DFT results

Calculations on nitrogen-site sulfur in β-Si₃N₄ [P6₃/m] (charge +1, C3h symmetry, atom: the defect's S, with 3 Si as neighbours) with PBEsol at r2SCAN's lattice yield a highest local vibrational mode (LVM) frequency with only this atom allowed to move of 493 cm^-1.

Calculations on a complex of an oxygen interstitial and selenium on a lattice site in diamond cubic Si [Fd3̄m] (charge +2, Cs symmetry, atom: the defect's O, with 2 Si as neighbours) with DFT (r2SCAN) yield a highest local vibrational mode (LVM) frequency with only this atom allowed to move of 1008 cm^-1, an Einstein wavenumber along the intermediate principal axis (all other atoms fixed) of 253 cm^-1 and an Einstein-oscillator wavenumber ν̃_E for one atom vibrating along its axis of smallest force constant in an otherwise rigid lattice of 152 cm^-1.

Calculations on a complex of hafnium-site tungsten and oxygen-site carbon in monoclinic HfO₂ [P2₁/c] (charge -1, at a 4-fold site of O, C1 symmetry, atom: the defect's C, with 1 W, 3 Hf and 4 O as neighbours) with DFT (r2SCAN) yield a highest local vibrational mode (LVM) frequency with only this atom allowed to move of 940 cm^-1, an Einstein wavenumber along the intermediate principal axis (all other atoms fixed) of 561 cm^-1 and an Einstein-oscillator wavenumber ν̃_E for one atom vibrating along its axis of smallest force constant in an otherwise rigid lattice of 522 cm^-1.

With DFT (r2SCAN), we obtain for Ti on Si's site next to interstitial C in 4H-SiC [P63mc] (4H polytype, charge -2, Cs symmetry, atom: the defect's C, with 1 C, 2 Si and 1 Ti as neighbours) a highest local vibrational mode (LVM) frequency with only this atom allowed to move of 1114 cm^-1, an Einstein wavenumber along the intermediate principal axis (all other atoms fixed) of 643 cm^-1 and an Einstein-oscillator wavenumber ν̃_E for one atom vibrating along its axis of smallest force constant in an otherwise rigid lattice of 610 cm^-1.

With RPBE at r2SCAN's lattice, we obtain for a fluorine interstitial in α-quartz SiO₂ [P3₂21] (charge 0, C1 symmetry, atom: the defect's F, with 1 Si as neighbours) a highest local vibrational mode (LVM) frequency with only this atom allowed to move of 557 cm^-1.